Simulation summary

r²SCAN predicts that wurtz-kesterite Ag$_2$ZnSiS$_4$ has a total magnetic moment per atom of 0.0 Bohr magnetons per atom.

r2SCAN+U predicts that orthorhombic copper aluminate (Imma, orthorhombic) has a total magnetic moment per atom of 0.0 Bohr magnetons per atom.

r²SCAN gives cubic WSi (tungsten silicide) (P2$_1$3, cubic) a total magnetic moment per atom of 0.0 Bohr magnetons per atom.

r²SCAN predicts that K2BiNbO6 (R3) has a total magnetic moment per atom of 0.0 Bohr magnetons per atom.

r²SCAN predicts that monoclinic ZrNbS$_3$ (zirconium niobium sulfide) (P2$_1$/m, monoclinic) has a total magnetic moment per atom of 0.0 Bohr magnetons per atom.

r2SCAN+rVV10 predicts that hexagonal TlMoS$_2$ (thallium molybdenum sulfide) (P6$_3$/mmc, hexagonal) has a total magnetic moment per atom of 0.0 Bohr magnetons per atom.

r2SCAN+rVV10 predicts that Sr3Bi8ZnO24 (P-31m) has a total magnetic moment per atom of 0.0 Bohr magnetons per atom.

HSE06 gives NaMgAl3N4 (P-1) a total magnetic moment per atom of 0.0 Bohr magnetons per atom.

r²SCAN gives hexagonal Au-In compound Au$_2$In$_3$ (P6$_3$/mmc, hexagonal) a total magnetic moment per atom of 0.0 Bohr magnetons per atom.

GGA-PBEsol gives monoclinic Ti$_{15}$S$_{16}$ (titanium sulfide) (Cm, monoclinic) a total magnetic moment per atom of 0.0 Bohr magnetons per atom.

r2SCAN+rVV10 predicts that monoclinic KBaInP$_2$ (potassium barium indium phosphide) (C2/m, monoclinic) has a total magnetic moment per atom of 0.0 Bohr magnetons per atom.

r2SCAN+rVV10 gives tetragonal Li$_2$MgC$_3$ (lithium magnesium carbide) (P-4n2, tetragonal) a total magnetic moment per atom of 0.0 Bohr magnetons per atom.

HSEsol predicts that rhombohedral ordered Sc$_{0.2}$Al$_{0.8}$N (R3m, rhombohedral) has a total magnetic moment per atom of 0.0 Bohr magnetons per atom.

r²SCAN predicts that Tl3HgRu4O14 (R-3m) (remark: the magnetic order is undecided) has a total magnetic moment per atom of 0.2 Bohr magnetons per atom.

r2SCAN+rVV10 gives triclinic In$_4$GaAl$_3$P$_8$ (indium gallium aluminum phosphide) (P1, triclinic) a total magnetic moment per atom of 0.0 Bohr magnetons per atom.

r²SCAN predicts that triclinic ZnMo$_3$S$_4$ (zinc molybdenum sulfide) (P1, triclinic) has a total magnetic moment per atom of 0.0 Bohr magnetons per atom.

r²SCAN predicts that TaO(PO4) (P4/n) has a total magnetic moment per atom of 0.0 Bohr magnetons per atom.

r2SCAN+rVV10 predicts that triclinic Rb$_4$MgO$_3$ (rubidium magnesium oxide) (P-1, triclinic) has a total magnetic moment per atom of 0.0 Bohr magnetons per atom.

r²SCAN predicts that hexagonal B2 K1 Na2 Pd6 Sr1 (P6/mmm, hexagonal) has a total magnetic moment per atom of 0.0 Bohr magnetons per atom.

r2SCAN+rVV10 predicts that LiSr2CuAs2 (P-6m2) has a total magnetic moment per atom of 0.0 Bohr magnetons per atom.

r2SCAN+rVV10 predicts that monoclinic Ra3 Se1 Si3 Sn1 (Cc, monoclinic) has a total magnetic moment per atom of 0.0 Bohr magnetons per atom.

r²SCAN gives monoclinic HfNb$_3$N$_6$ (hafnium niobium nitride) (P2$_1$/m, monoclinic) a total magnetic moment per atom of 0.0 Bohr magnetons per atom.

r²SCAN gives monoclinic Sr-Ca-Ni-Ir compound SrCa$_2$Ni$_3$Ir$_3$ (P2, monoclinic) a total magnetic moment per atom of 0.0 Bohr magnetons per atom.

r²SCAN predicts that hexagonal Zr-Ir-Al compound Zr$_2$IrAl$_3$ (P6$_3$/mmc, hexagonal) has a total magnetic moment per atom of 0.2 Bohr magnetons per atom.

PBE0 gives orthorhombic As1 Bi1 Ca1 Mg1 O6 (Pnma, orthorhombic) a total magnetic moment per atom of 0.0 Bohr magnetons per atom.

r²SCAN predicts that La3Y2Pt3 (P63/mcm) has a total magnetic moment per atom of 0.0 Bohr magnetons per atom.

r2SCANh gives triclinic Y$_{16}$MnGa$_{15}$O$_{48}$ (yttrium manganese gallium oxide) (P1, triclinic) (remark: the magnetic order is undecided) a total magnetic moment per atom of 0.1 Bohr magnetons per atom.

r²SCAN predicts that tetragonal PdZnAl$_4$As$_4$ (palladium zinc aluminum arsenide) (I-4, tetragonal) has a total magnetic moment per atom of 0.0 Bohr magnetons per atom.

GGA-PBEsol gives monoclinic RbY$_3$Hf$_2$O$_9$ (rubidium yttrium hafnium oxide) (P2$_1$/m, monoclinic) a total magnetic moment per atom of 0.0 Bohr magnetons per atom.

r²SCAN gives monoclinic Ag1 H1 Lu2 O4 (P2$_1$/m, monoclinic) a total magnetic moment per atom of 0.0 Bohr magnetons per atom.

r²SCAN predicts that monoclinic Al2 C3 Ge4 Ti6 (C2/c, monoclinic) has a total magnetic moment per atom of 0.0 Bohr magnetons per atom.

r²SCAN gives monoclinic As4 Cs1 Na1 P2 Si5 Sn1 (P2$_1$/m, monoclinic) a total magnetic moment per atom of 0.0 Bohr magnetons per atom.